DFT results

When a Ga atom (bonded to 4 O; 3.60 Å from the defect) at an O vacancy holding one H (charge -1; as H on metal; the missing O was bonded to 3 In; nearest metals In at 1.9 Å, In at 1.9 Å, In at 2.0 Å, Zn at 2.9 Å and Ga at 3.5 Å) in InGaZnO<sub>4</sub> quenched into the amorphous state at 3 K ps⁻¹ is calculated with LAK on r²SCAN geometries (remark: such values missed their lab check; a learned potential made the glass; metals trap two of the electrons, and in HSE06 such forms are almost never as stable as charge +1; includes a lasting rearrangement of the glass), the quadrupole coupling C_Q of ⁷¹Ga is 15.8 MHz.